Computed values

Formula	Case	Functional	Remark	Total electron-impact ionization cross section at 70 eV [Å²]	Total electron-impact ionization cross section at 100 eV [Å²]	Total electron-impact ionization cross section at 200 eV [Å²]	Total electron-impact ionization cross section at 500 eV [Å²]	Total electron-impact ionization cross section at 1000 eV [Å²]
gaseous TaOCl	name: chlorooxotantalum	binary-encounter-Bethe (BEB) theory on G0W0 levels//ωB97X-D3(BJ)	not checked against measurements; a ground state's spin is unsure; spin-contaminated; lacks the spin-orbit correction	10.1	9.76	7.73	4.55	2.76
gaseous IrOBr3	name: tribromooxoiridium	binary-encounter-Bethe (BEB) theory on G0W0 levels//ωB97X-D3(BJ)	not checked against measurements	19.4	18.6	14.5	8.41	5.07
gaseous CClBrI	name: bromochloroiodomethyl radical	binary-encounter-Bethe (BEB) theory on G0W0 levels//ωB97X-D3(BJ)	not checked against measurements	14.9	13.9	10.4	5.81	3.45
gaseous Os(OH)2	name: dihydroxoosmium	binary-encounter-Bethe (BEB) theory on G0W0 levels//ωB97X-D3(BJ)	not checked against measurements; a ground state's spin is unsure	10.8	10.6	8.70	5.27	3.24